First-principles data

1. Fe (I4/mmm): PBE average DOS within approximately ±0.4 eV of the Fermi level 1.269 states/eV per atom, largest local spin magnetic moment μ_spin 1.571 μB [measured: Fe (γ (fcc)): ordered moment 0.7 μB (for Fe, precipitates in fcc copper, 1.5-4.6 K, neutron diffraction)]
2. InNa3O2 (Pmmm): PBEsol+U average DOS within approximately ±0.4 eV of the Fermi level 0.233 states/eV per atom
3. Co4NiSi10 (C2/m): RPBE average DOS within approximately ±0.4 eV of the Fermi level 0.287 states/eV per atom
4. MnFe2Ga (I4/mmm): r2SCAN average DOS within approximately ±0.4 eV of the Fermi level 0.926 states/eV per atom, spin polarisation of the electronic states near the Fermi level -28.49 %, largest local spin magnetic moment μ_spin 3.469 μB